r2SCAN meta-GGA run on ordered Ge₀.₅Si₀.₅S₂ in I4̄, no. 82 finished: formation energy = -0.59 eV/atom